Calculated properties

cubic Sr2ClF3 (space group Pn-3m) / PBEsol (remark: doubtful: the cell and its end members may not have kept one structure) / ΔH_mix relative to SrF2 (Fm-3m) and SrCl2 (Fm-3m) 195.9 meV atom⁻¹